Task: estimate the transition-state theory on rev-vdW-DF2//r²SCAN+rVV10 result for the reaction imidazole → C3H3N2* + H* (by C-H scission) on bare W(110) (1.13 nm² cell, gas at 10 Pa) (remark: this method missed its lab check on sticking probabilities; a lower path may exist).
Answer: log10 of the surface reaction rate constant relative to the adsorbed state, k in s⁻¹, T = 250 °C 4.6

Task: estimate the LAK ΔSCF on r²SCAN geometries result for an O atom (of a hydroxyl; neighbours Zn at 2.04 Å (which has 5 O), Ga at 2.17 Å (6 O), In at 2.32 Å (6 O); H at 0.986 Å; 0.99 Å from the defect) at interstitial H (charge +1; as a hydroxyl; nearest metals Zn at 2.2 Å, In at 2.6 Å, Ga at 2.7 Å, In at 2.8 Å and Ga at 2.9 Å) in amorphous form of InGaZnO₄ (remark: a learned potential made the glass; without the cell's charged background, about 0.2 eV higher per unit of positive charge).
Answer: O 1s binding energy relative to the average for oxygen in the defect-free film 1.35 eV

Q: What does ωB97M-V//ωB97X-D3(BJ) give for the reaction CrO₂(OH)(g) + e⁻ → CrO(OH)⁻(g) + O(g) (remark: not checked against measurements; unsure, as CCSD(T) disagrees)?
A: The Eth (thermochemical, 0 K) is 3.18 eV.

Q: What does optB88-vdW//rev-vdW-DF2 give for the reaction Al(CH3)2* → Al(CH3)* + CH3* on Ni(111) (remark: this method puts whole depositions too far uphill)?
A: The energy change of the surface reaction, each species adsorbed on its own is -0.39 eV.

Task: estimate the r²SCAN+rVV10 on rescaled rev-vdW-DF2 geometries result for the Si-terminated NiSi₂(111) slab with Ge substituted at one Si site 3.0 Å below the surface (remark: the same calculation in rev-vdW-DF2 missed its lab check on pure metals).
Answer: E_sub (Ge replacing Si, solid Ge and Si as references) 0.54 eV and E_segr from a like site at 4.6 Å depth to this site (negative if exothermic) 0.00 eV

Q: What does ωB97M-V//ωB97X-D3(BJ) give for gaseous Ti(SiCl3)Cl3 (name: trichloro(trichlorosilyl)titanium)?
A: The Ti 3d character of the excess-electron orbital in the relaxed anion is 80 %, the Cl 3p character of the excess-electron orbital in the relaxed anion is 14 %, the weight of the relaxed anion's excess-electron orbital outside the span of the occupied free-atom shells is 7 % and the RMS radius of the excess-electron orbital in the relaxed anion is 1.3 Å.

Task: estimate the r2SCAN result for an O atom (bonded to 3 Ga; 2.89 Å from the defect) at interstitial H (charge +1; as a hydroxyl; nearest metals Ga at 2.2 Å, Zn at 2.4 Å, Zn at 2.5 Å, Zn at 2.6 Å and Ga at 2.7 Å) in amorphous gallium-zinc oxide (1:1 Ga:Zn) (remark: such values missed their lab check; a learned potential made the glass).
Answer: ¹⁷O quadrupole coupling constant (C_Q) 5.99 MHz and asymmetry parameter η of the electric field gradient tensor 0.14

Q: What does r²SCAN with semicore states give for an O atom (bonded to 2 In and 2 Ga at 1.90 to 2.47 Å) in amorphous In-Ga-Zn-O (In:Ga:Zn = 1:2:1) (defect-free, melt-quenched sample 3) (remark: such values missed their lab check; a learned potential made the glass)?
A: The ¹⁷O quadrupole coupling constant (C_Q) is 3.27 MHz.

Task: estimate the HSE06 on r²SCAN+rVV10 geometries result for SrTiO₃ (perovskite) ((001) film at +2% biaxial strain, space group Ima2) (remark: not checked against measurements).
Answer: calculated energy band gap 3.78 eV

Task: estimate the HISS result for Ge on Ga's site near the interface of amorphous Al2O3 on amorphous InGa3Zn2O8 (2.1 Å into the amorphous InGa3Zn2O8 from interface 1) (remark: one site in one model; shallow levels aren't counted).
Answer: most stable charge state over the full EF range of the a-InGa₃Zn₂O₈ bandgap 1 e

Task: estimate the B2GP-PLYP-D3(BJ)//ωB97X-D3(BJ) result for the gas-phase ion-pair formation e⁻ + GeH2(AsH3) → GeH(AsH3)⁺ + H⁻ + e⁻ (remark: not checked against measurements).
Answer: Eth (thermochemical, 0 K) 9.03 eV

Q: What does r²SCAN with HSE06 band edges give for a chromium substitutional on aluminum in GaAl₇N₈ (space group Cm) (ordered compound, not a random alloy, Wyckoff site 4b, 4 × N at d_avg = 1.89 Å) (remark: less sure for a partly filled d or f shell; a charge may not be stable; the host's gap may be too narrow; this method missed its lab check)?
A: The (-/2-) thermodynamic transition level above the valence band edge is 5.07 eV and the (-/2-) thermodynamic transition level below the conduction band edge is 0.16 eV.

Q: What does r²SCAN+rVV10 give for the reaction Hf(NEtMe)4 → C12H31HfN4* + H* (by C-H scission; Hf(NEtMe)4 = tetrakis(ethylmethylamido)hafnium) on bare Pt(111) (1.07 nm² cell) (remark: this method missed its lab check on barriers; crowded by its periodic images; its electronic state is in doubt)?
A: The transition-state energy relative to the adsorbed state is 0.74 eV and the TS energy relative to separated reactants is -3.48 eV.

Task: estimate the transition-state theory on optB88-vdW//r²SCAN+rVV10 result for the reaction O-H* + MoCp2H2 → O-MoH(C5H5)2* + H2 (MoCp2H2 = bis(cyclopentadienyl)dihydridomolybdenum) at a full inhibitor layer of bis(dimethylamino)dimethylsilane (bound by SiMe2(NMe2)2 + H* → SiC4H12N* + C2H7N; 2.1 per nm²) on non-crystalline SiO₂ with 4.1 surface OH groups per square nanometer (10 Pa gas pressure, 1.45 nm² cell) (remark: not checked against measurements; one patch of a glass that a learned potential made; the separated products may be too high; the slab has a lower form; with estimated vibrations).
Answer: Ea for desorption of the gaseous product (Arrhenius, 250 °C) 0.13 eV and log10 k_des (k_des in s⁻¹) for the gaseous product at 250 °C 11.0

Q: What does rev-vdW-DF2//r²SCAN+rVV10 give for the reaction HCl(g) → HCl(surface, split or whole) on hydroxylated rutile SnO2(110), with 4.7 terminal OH and 4.7 bridging OH per nm², after adsorbing 4.7 HCl per nm² (1.29 nm² cell) (remark: not checked against measurements; sensitive to the slab's thickness)?
A: The cumulative average reaction energy up to this coverage, starting from zero is -0.97 eV and the average ΔE of reaction over the coverage range from 3.1 per nm² to the present coverage is -0.95 eV.

Q: What does rev-vdW-DF2 give for As-substituted C54-TiSi₂(131) (one Ti site, 2.8 Å below the Si/Ti-terminated surface) (shortest axis a, longest axis c, arsenic relaxes out of the lattice site) (remark: this method missed its lab check on pure metals; metastable, as a structure with a displaced host atom lies lower)?
A: The energy change on replacing one titanium atom with arsenic drawn from gaseous AsH₃ less 3/2 H₂, the removed atom going to solid titanium is 3.03 eV and the E_segr from a like site at 4.6 Å depth to this site (negative if exothermic) is -0.06 eV.

Q: What does r2SCAN give for an O atom (bonded to 2 In and 2 Zn; 3.57 Å from the defect) at interstitial H (charge +1; as a hydroxyl; nearest metals In at 2.5 Å, In at 2.7 Å, In at 2.7 Å, In at 2.7 Å and Zn at 2.7 Å) in amorphous In-Ga-Zn-O (In:Ga:Zn = 2:2:1) (remark: not checked against measurements; a learned potential made the glass; includes a lasting rearrangement of the glass; without the cell's charged background, about 0.2 eV higher per unit of positive charge; with the core hole its sign may differ)?
A: The initial-state O 1s core-level shift (CLS) from the mean O binding energy in the defect-free film is -0.18 eV and the initial-state O 1s core-level binding energy shift relative to the same atom in the defect-free structure is 0.00 eV.

Q: What does DD-PBE0 on HSE06 geometries give for a substitutional magnesium dopant in diamond cubic Si (space group Fd3̄m) (charge +1, spin 3/2, about Td symmetry, nucleus: Si with 4 Si at 2.35 to 2.36 Å, 7.73 Å from the atom with the most spin, mean of 12 alike) (remark: the isotropic part lacks core polarization)?
A: The A_iso(²⁹Si) is -1.51 MHz and the silicon-29 dipolar hyperfine coupling constant (A∥ − A_iso)/2 is -0.80 MHz.

Q: What does ωB97M-V/SMD//B3LYP-D4 give for the intermediate in the aqueous cleavage of the Si-O bond of Si(CH2SiH3)(OH)2-OSiH3 (a cluster model of a low-k film or a silane's monolayer) by OH⁻ (3 further explicit waters, etchant at 1 mol/L, associative path; at this point: adduct)?
A: The Si–O(leaving group) Wiberg bond index is 0.52, the net atomic charge of the silicon centre from intrinsic atomic orbitals is 1.76 e and the partial charge on the leaving oxygen from intrinsic atomic orbital analysis is -1.05 e.

Q: What does PBEsol ΔSCF on HSE06 geometries give for a Si atom (bonded to 3 O at 1.62 to 1.63 Å and 1 Si at 2.33 Å; 0.5 Å into the Si0.75Ge0.25 from the interface) in a stack of SiO₂ on Si₀.₇₅Ge₀.₂₅(001) pseudomorphic to Si (remark: atoms' shifts narrowly missed their lab check; one small model of the interface; the alloy is an ordered stand-in; the frozen core made Si's shifts 12% too large in test molecules)?
A: The Si 2p binding energy shift relative to the average inside the Si₀.₇₅Ge₀.₂₅ layer is 1.97 eV, the initial-state component of the silicon 2p chemical shift from the mean peak position inside the Si₀.₇₅Ge₀.₂₅ is 0.80 eV and the final-state (relaxation) component of the Si 2p chemical shift referenced to the mean peak position inside the Si₀.₇₅Ge₀.₂₅ is 1.17 eV.

Q: What does rev-vdW-DF2//r²SCAN+rVV10 give for the reaction [C4H9S]* + Hf(OiPr)4 → OiPr* + [C4H9S]Hf(OiPr)3 (Hf(OiPr)4 = tetraisopropoxohafnium) at a full inhibitor layer of butanethiol (bound by BuSH → C4H9S* + ½ H2; 6.1 per nm²), less one molecule per cell, on pristine Cu(111) (1.48 nm² supercell) (remark: not checked against measurements; a higher saddle may lie on the way; a surface atom is drawn up, over an unknown barrier; an inhibitor lifts off the surface, over an unknown barrier; from a constrained structure, not a true saddle; the true top may be higher)?
A: The TS energy relative to separated reactants is 2.16 eV and the transition-state energy relative to the adsorbed state is 2.92 eV.

Q: What does CCSD(T)//PBE0-D3(BJ) give for the gas-phase reaction ZnH(OH) → Zn + H2O (remark: not checked against measurements)?
A: The enthalpy of activation, ΔH‡, at T = 298 K for one step is 269.4 kJ mol⁻¹.

Task: estimate the HSE06 on r²SCAN+rVV10 geometries result for tetragonal (P42/nmc) HfO2 with La on 6.25% of the cation sites and Nb on 6.25% of the cation sites (stress-free, one quasi-random Hf28La2Nb2O64 cell) (remark: not checked against measurements; the tetragonal cell is distorted, and is tetragonal only on average).
Answer: HOMO offset relative to the polar orthorhombic Pca2_1 phase, with levels aligned at the anions -0.04 eV and conduction band minimum relative to that of the polar Pca21 phase (aligned at the anions) 0.19 eV

Task: estimate the r²SCAN+rVV10 result for OH on β-Si₃N₄(0001) with surface coverages of 6.0 NH₂/nm² and 6.0 NH/nm² (undissociated, 0.67 molecules/nm²) (remark: a self-trapped state could be lower; the gap nearly closes, so it's sensitive to the cell and method).
Answer: shortest N-H···O hydrogen bond length, from surface H to acceptor O 1.90 Å and maximum adsorption-induced O–H bond length change -0.009 Å

Task: estimate the rev-vdW-DF2//r²SCAN+rVV10 result for the removal of one surface atom as InF3(g) on initially bare C-type (bixbyite) In₂O₃(111) after 2-for-1 substitution of F for O at 6.8 O sites per square nanometer (1.78 nm² surface cell) (remark: not checked against measurements; a rebuilt layer, which a real surface needn't reach; an upper bound).
Answer: ΔE_rem (minimum over sites found, any ligands supplied by the surface) 4.73 eV

Q: What does scalar-relativistic r²SCAN give for an isolated Rb⁰–Te⁰ atom pair (lowest-lying state found, central collision (b = 0), energy in the centre-of-mass frame) (remark: not checked against measurements)?
A: The closest-approach distance at 1 eV is 2.281 Å, the closest-approach distance at 3 eV is 2.139 Å, the closest-approach distance at 10 eV is 1.874 Å, the closest-approach distance at 30 eV is 1.571 Å, the closest-approach distance at 100 eV is 1.239 Å and the closest-approach distance at 300 eV is 0.951 Å.

Q: What does HISS + transition-state theory with a kT/h prefactor give for oxygen vacancy near the a-HfO₂/a-In₃GaZn₂O₈ interface (1.2 Å into the amorphous In3GaZn2O8 from interface 1, total charge +2, reaction: H in the O vacancy + H on a nearby anion → the vacancy + H2) (remark: one path at one site in one model; the H2 is bound to the site; not checked against measurements)?
A: The log10 of the forward rate constant (s⁻¹) from the ZPE-corrected barrier at 125 °C is -20.8 and the log10 of the forward rate constant (s⁻¹) from the ZPE-corrected barrier at 400 °C is -6.8.

Q: What does rev-vdW-DF2//r²SCAN+rVV10 give for the reaction Si-H* + SiH3(NiPr2) → Si-SiH3* + HNiPr2 (ligand exchange on a hydrogen-ended surface) on H:Si₀.₅Ge₀.₅(100)-2×1 (two H per dimer, one on each atom) (1.22 nm² surface cell) (remark: not checked against measurements; a higher saddle may lie on the way; one random arrangement of the alloy)?
A: The forward reaction barrier from the adsorbed state is 0.86 eV, the transition state energy with respect to the isolated reactants is 0.41 eV, the ΔE‡_rev (referenced to an intermediate) is 0.70 eV and the overall energy barrier including desorption (largest rise from any state to a later one) is 0.86 eV.

Q: What does optB88-vdW//rev-vdW-DF2 give for CH₃CH₂CH₃* → CH₃CH₂CH₂* + H* on the Si-terminated tetragonal WSi₂(112) surface (remark: not checked against measurements)?
A: The energy change of the surface reaction, each species adsorbed on its own is -0.85 eV.

Q: What does ωB97M-V/SMD//B3LYP-D4 give for the aqueous cleavage of the Si-O bond of Si(OH)3-OCH3 (a cluster model of deposited SiO2) by HF2⁻ (associative attack at 1 molar etchant, with 3 more water molecules included explicitly) (remark: this method missed its lab check)?
A: The in vacuo electronic energy contribution to the free energy of activation at 25 °C is -78.3 kJ mol⁻¹, the continuum solvation correction ΔΔG_solv to the free-energy barrier at 25 °C is 52.4 kJ mol⁻¹, the ΔZPVE term in ΔG‡ (25 °C) is 18.3 kJ mol⁻¹, the ΔH‡_thermal (25 °C, excl. ZPE) is -8.3 kJ mol⁻¹ and the entropy term (-TΔS) of the free energy barrier at 25 °C is 70.3 kJ mol⁻¹.

Q: What does RPBE ΔSCF on r²SCAN+rVV10 geometries give for a Cl atom (in Cl3OW; bonded to W) of reacted WOCl4 (split into Cl3OW (on O and Ru) and Cl (on Ru)) on (0001) face of ruthenium with 25% of its hcp hollows filled by oxygen in a 2×2 superstructure (at a coverage of 0.99/nm²) (remark: not checked against measurements; other products may be lower)?
A: The Cl 2p3/2 BE shift (after adding the work function of the surface without adsorbates, reference: Cl attached to W in WOCl₄ vapor) is -2.91 eV.

Task: estimate the B3LYP-D4/C-PCM result for the intermediate in the aqueous cleavage of the Si-Si bond of Si(SiH3)(OH)2-SiH3 (a cluster model of silicon) by HF with HCl (3 further explicit waters, etchant at 1 mol/L, its parts already together, associative path; at this point: adduct).
Answer: interatomic distance r(Si-Si) for the bond to the departing group 2.456 Å, Si–F bond distance (new bond) 1.777 Å and bond angle between the newly attached and departing groups 178 degrees